formula, space group, theory, melting enthalpy normalized to the cold crystal's volume [kJ/cm³]
NiSb3Zr5, No. 193, PET-OMat corrected by r2SCAN, 2.73
Nb5Sb4, No. 87, PET-MAD corrected by r2SCAN, 2.46
CuSn3Zr5, No. 193, PET-MAD corrected by r2SCAN, 2.95